Simulation summary

InBPSb (Pmm2) was studied in SevenNet-l3i5 (machine-learned potential), where its volume equals 20.9 Å³ per atom.